First-principles data

At the RPBE level, a Mo interstitial (Mo(i)) in molybdenum disilicide (I4/mmm, No. 139) (remark: the same calculation in r2SCAN missed its lab check on diffusion in compounds; its lowest form is Mo on Si's site plus Si interstitial; a lower path may exist; may not be converged with the cell's size) shows an activation enthalpy of diffusion perpendicular to c, ΔH_f + ΔH_m, at stoichiometry and 300 °C of 9.38 eV and an activation energy for diffusion along c (formation + migration), stoichiometric crystal at 300 °C of 10.56 eV.